First-principles data

intermetallic Pd$_4$Ni$_2$Pt$_3$ (Fmm2, orthorhombic) by vdW-DF-cx (remark: doubtful: it includes the strain energy of another functional's geometry) => alloy formation enthalpy from the I4/mmm parent compounds Pd$_4$Ni$_5$ and Pd$_4$Pt$_5$ -15.30 meV per atom